Simulation summary

CaSn2Te4 (R-3m), (0001) surface; r²SCAN+rVV10; WF: 5.21 eV
lutetium indium zirconium nitride LuInZr2N2 (P63/mmc), (10-12) facet; r²SCAN; WF: 3.32 eV